DFT results

r2SCAN gives Nb substituting for V in B2 VRu (Pm-3m) (1 in 16) an electronic DOS in a window of about ±0.4 eV centered on the Fermi energy of 1.418 states/eV per atom.

LDA gives O substituting for S (site 2 of 2) in Y4GaAsS2 (P2/m) (1 in 8) an electronic DOS in a window of about ±0.4 eV centered on the Fermi energy of 0.358 states/eV per atom.

r²SCAN-L gives Kr_i[0] in Al5 Ir1 (I4/mcm) (24-atom supercell) an electronic DOS in a window of about ±0.4 eV centered on the Fermi energy of 0.246 states/eV per atom.

r2SCAN gives C6 Nb1 Ta2 Ti5 (Amm2) an electronic DOS in a window of about ±0.4 eV centered on the Fermi energy of 0.309 states/eV per atom and an enthalpy of mixing ΔH_mix from the Cmcm end members Ti3TaC3 and Nb3TaC3 of -15.53 meV/atom.